Calculated properties

| formula | symmetry | system | functional | remark | result |
|---|---|---|---|---|---|
| Sc3Au2Al4 | C2/m, No. 12 | lattice parameters set to Sc3Au2Ga4 values | r2SCAN meta-GGA | - | density of states within about 0.2 eV of the Fermi level 0.481 states/eV per atom |
| Fe2GaC | P63/mmc | - | r2SCAN+SOC | not the ground state | density of states within about 0.2 eV of the Fermi level 0.636 states/eV per atom; largest spin moment on one atom 1.626 μB; largest orbital moment on one atom, in size 0.009 μB |